Simulation summary

Within SCAN, NbO (Pm-3m) is found to have an average DOS within approximately ±0.4 eV of the Fermi level of 0.352 states/eV per atom.

Within r2SCAN, a silicon atom occupying an arsenic lattice site in rock-salt AlAs (Fm-3m, no. 225) (substituted fraction x = 1/27) (remark: doubtful) is found to have an average DOS within approximately ±0.4 eV of the Fermi level of 0.289 states/eV per atom.

A neutral O vacancy (site 4 of 4) in WRu3O8 (Pmmm) (24-atom cell) was studied in r2SCAN (remark: doubtful: the cells may differ in a second way, such as a distortion that only some of them made, so their differences needn't come from the stated change), where its average DOS within approximately ±0.4 eV of the Fermi level equals 0.699 states/eV per atom.

Within WC, HfZrN₂ (C2/m, no. 12) is found to have an average DOS within approximately ±0.4 eV of the Fermi level of 0.318 states/eV per atom.

A neutral Ta vacancy in TiTaRu2 (P4/mmm) (32-atom cell) was studied in r2SCAN, where its average DOS within approximately ±0.4 eV of the Fermi level equals 0.412 states/eV per atom.

Within PBE, Hf substituting for Ti (12-fold site) in Ti3Rh5 (Pbam) (16.7% Hf) is found to have an average DOS within approximately ±0.4 eV of the Fermi level of 0.533 states/eV per atom.

Within r2SCAN+rVV10, a bismuth atom occupying a niobium lattice site in WNbSe₂Te₂ (P3m1, no. 156) (substituted fraction x = 1/4) is found to have an average DOS within approximately ±0.4 eV of the Fermi level of 0.330 states/eV per atom.

Within PBEsol, a neutral bismuth-on-silicon antisite in Ca₆BiSiN₂ (Fm-3m, no. 225) (simulation box of 40 atoms) is found to have an average DOS within approximately ±0.4 eV of the Fermi level of 0.389 states/eV per atom.

Within PBEsol, a neutral silicon-on-tin antisite in Si₂GeSn (P3m1, no. 156) (simulation box of 36 atoms) is found to have an average DOS within approximately ±0.4 eV of the Fermi level of 0.086 states/eV per atom.

A tantalum atom occupying a titanium lattice site in C54 TiGe₂ (Fddd, no. 70) (dopant: Ta, 8.33%) was studied in r2SCAN, where its average DOS within approximately ±0.4 eV of the Fermi level equals 0.342 states/eV per atom.

Within optB88-vdW, Cu7AuAg4Sn4 (P-43m) is found to have an average DOS within approximately ±0.4 eV of the Fermi level of 0.230 states/eV per atom.

Within LDA, a cobalt atom occupying a nickel lattice site in Fe₂PtNi (Cmmm, no. 65) (dopant: Co, 12.5%) is found to have an average DOS within approximately ±0.4 eV of the Fermi level of 0.861 states/eV per atom, a spin polarisation near the Fermi level of -46.26 %, a total magnetic moment per cell of 52.92 μ_B and a largest local spin magnetic moment μ_spin of 2.764 μ_B.

Within LDA, a neutral missing selenium atom in NbSe₂ (P6₃/mmc, no. 194) (simulation box of 24 atoms) (remark: doubtful) is found to have an average DOS within approximately ±0.4 eV of the Fermi level of 0.573 states/eV per atom.

TaNb₃Se₈ (P3m1, no. 156) was studied in optB88-vdW (remark: doubtful), where its average DOS within approximately ±0.4 eV of the Fermi level equals 0.704 states/eV per atom.

A neutral boron self-interstitial in YB₆ (Pm-3m, no. 221) (simulation box of 28 atoms) was studied in SCAN, where its average DOS within approximately ±0.4 eV of the Fermi level equals 0.092 states/eV per atom.

Within PBEsol, an indium atom occupying a silicon lattice site in Ta₆GeSi (Pm-3, no. 200) (substituted fraction x = 1/4) is found to have an average DOS within approximately ±0.4 eV of the Fermi level of 0.903 states/eV per atom.

WMo₃SeTe₇ (Pm, no. 6) was studied in PBE+D3(BJ), where its average DOS within approximately ±0.4 eV of the Fermi level equals 0.343 states/eV per atom.

Within PBE+D3, AgCuAs₂S₂ (Pmn2₁, no. 31) is found to have an average DOS within approximately ±0.4 eV of the Fermi level of 0.096 states/eV per atom.

A neutral Lu vacancy in fluorite-type LuH2 (Fm-3m) (24-atom cell) was studied in r2SCAN+D3(BJ), where its average DOS within approximately ±0.4 eV of the Fermi level equals 0.173 states/eV per atom.

Within LDA, a neutral missing nitrogen atom (5-fold site) in Ta₄N₅ (I4/m, no. 87) (simulation box of 36 atoms) is found to have an average DOS within approximately ±0.4 eV of the Fermi level of 0.240 states/eV per atom.

Within PBE, P substituting for N in Zr2AlN (P63/mmc) (1 in 8) is found to have an average DOS within approximately ±0.4 eV of the Fermi level of 0.381 states/eV per atom.

Within r2SCAN, a neutral missing germanium atom (next to 3 Co and 6 Ti) in Ti₃Co₃Ge₂Si (P3, no. 143) (simulation box of 27 atoms) is found to have an average DOS within approximately ±0.4 eV of the Fermi level of 0.614 states/eV per atom.

Within PBE, a titanium atom occupying a zirconium lattice site in ZrTaN₂ (P-6m2, no. 187) (substituted fraction x = 1/9) is found to have an average DOS within approximately ±0.4 eV of the Fermi level of 0.365 states/eV per atom.

Within r2SCAN, a neutral silver self-interstitial in ScAgGe (P31m, no. 157) (simulation box of 27 atoms) is found to have an average DOS within approximately ±0.4 eV of the Fermi level of 0.328 states/eV per atom.

HfTa₃C₄ (Pm-3m, no. 221) was studied in PBEsol (remark: doubtful), where its average DOS within approximately ±0.4 eV of the Fermi level equals 0.316 states/eV per atom.

Within BLYP, P substituting for Se in PdSe2 (Pa-3) (1 in 16) is found to have an average DOS within approximately ±0.4 eV of the Fermi level of 0.547 states/eV per atom.

Neutral hydrogen at an interstitial site in Hf₈C₅ (R-3m, no. 166) (simulation box of 26 atoms) was studied in r2SCAN+rVV10 (remark: doubtful: the average over energy may be far from the value at the Fermi level itself, and can even change the other way), where its average DOS within approximately ±0.4 eV of the Fermi level equals 0.343 states/eV per atom.

A cadmium atom occupying a thallium lattice site in TlIn (R-3m, no. 166) (substituted fraction x = 1/16) was studied in LAK (remark: doubtful), where its average DOS within approximately ±0.4 eV of the Fermi level equals 0.638 states/eV per atom.

Within BLYP, Ti₂NbAl₅ (Pmm2, no. 25) is found to have an average DOS within approximately ±0.4 eV of the Fermi level of 0.537 states/eV per atom.

Pt2GeSi (Pmc21) (under +1% of biaxial strain in the (001) plane (on the ordered crystal's own axes)) was studied in PBE, where its average DOS within approximately ±0.4 eV of the Fermi level equals 0.260 states/eV per atom.

A sulfur atom occupying a nitrogen lattice site in TiN (substituted fraction x = 1/16) was studied in r2SCAN, where its average DOS within approximately ±0.4 eV of the Fermi level equals 0.409 states/eV per atom.

Within r2SCAN+rVV10, NbW₂MoS₈ (Pmm2, no. 25) is found to have an average DOS within approximately ±0.4 eV of the Fermi level of 0.226 states/eV per atom.